monoclinic O2Zr, Mo substituting for Zr / DD-RSH-CAM / emission bandwidth at room temperature for electron capture by a center of charge +1: 0.76 eV
Mg3CdTe4 (space group P-43m), P on Cd's site, an ordered alloy / DD-RSH-CAM (remark: a charge may not be stable) / emission bandwidth at room temperature for hole capture by a center of charge 0: 0.53 eV
ordered In0.5Al0.5P (space group P-4m2, No. 115), Sb substituting for Al / DD-RSH-CAM / emission bandwidth at room temperature for electron capture by a center of charge +2: 0.32 eV
Ge4Se3S (space group P-1), Co on Ge's site, an ordered alloy, on the 2i site with 1 S + 2 Se neighbours at a mean 2.53 Å / HSE (remark: this method missed its lab check on levels) / emission bandwidth at room temperature for hole capture by a center of charge -1: 0.31 eV
rutile O2Sn, Pt substituting for Sn / HSE / emission bandwidth at room temperature for electron capture by a center of charge +1: 0.60 eV
Ga7AlAs8 (space group F-43m), Cr on Ga's site, an ordered alloy, on the 4a site with 4 As neighbours at a mean 2.46 Å / DD-RSH-CAM (remark: may be too deep; this method missed its lab check on levels) / emission bandwidth at room temperature for electron capture by a center of charge 0: 0.20 eV
luzonite Ga0.75Al0.25As, Au substituting for Ga, chemically ordered alloy / DD-RSH-CAM / emission bandwidth at room temperature for electron capture by a center of charge -1: 0.23 eV
bromellite (BeO), Se substituting for O / DD-RSH-CAM / emission bandwidth at room temperature for electron capture by a center of charge +1: 0.92 eV
zinc-blende CdTe (space group F-43m, No. 216), Ti substituting for Cd / DD-RSH-CAM (remark: this method missed its lab check on levels) / emission bandwidth at room temperature for electron capture by a center of charge +1: 0.27 eV
ordered Mg0.125Zn0.875Se (space group F-43m, No. 216), P substituting for Se, ordered alloy, 16e site, 3 Zn + 1 Mg neighbours at a mean 2.47 Å / HSE (remark: a lower state may be missing; not checked against measurements) / emission bandwidth at room temperature for electron capture by a center of charge 0: 0.37 eV
MgZn3Se4 (space group P-43m), Re on Zn's site, an ordered alloy / HSE / emission bandwidth at room temperature for electron capture by a center of charge +2: 0.28 eV
wurtzite GaN, B substituting for Ga / DD-RSH-CAM / emission bandwidth at room temperature for electron capture by a center of charge +1: 0.67 eV